crystal; symmetry; method; remark; net moment [μB/atom]
Sr2RuSnO6 (strontium ruthenium tin oxide); P4/mmm; SCAN; "not the ground state; doubtful: a missing or small moment may come from starting with too little spin, or none"; 0.0